DFT results

Ta2NO7 (P-1)
functional: r2SCAN+rVV10
mass density: 6.67 g/cm³
energy relative to the most stable decomposition products: 64 meV per atom
atomization energy per atom: 6.34 eV per atom

Sn<sub>2</sub>CrO<sub>6</sub> (#14)
functional: r2SCAN+U+rVV10
formation energy per atom: -1.97 eV per atom

Mn<sub>2</sub>SiO<sub>6</sub> (#136)
functional: HSE06
Young's modulus calculated with HSE06: 418 GPa
elastic shear modulus: 167.2 GPa
HSE06 bulk modulus: 278 GPa

Cu<sub>3</sub>Pd<sub>2</sub>K (#191)
functional: r²SCAN
Cu d-band centre (occupied states only): -2.25 eV